r2SCAN+rVV10 run on AlWO₅ [P4̄2₁m, tetragonal] finished: theoretical direct gap Eg^dir = 0.18 eV
r²SCAN run on SrAgNbO₄ [P1, triclinic] finished: mass density = 5.75 g/cm^3, energy relative to competing phases = 18 meV/atom, cohesive energy = 5.74 eV per atom
r2SCAN+rVV10 run on TaFe₂As₃ [Pmn2₁, orthorhombic] finished: mass density = 9.45 g/cm^3, energy relative to competing phases = 64 meV/atom, cohesive energy = 4.83 eV per atom, electronic DOS g(EF) = 0.16 per eV per atom
r2SCAN+U run on CoFe₃In₄O₁₂ [P6₃/mmc, hexagonal] finished: theoretical bandgap = 1.12 eV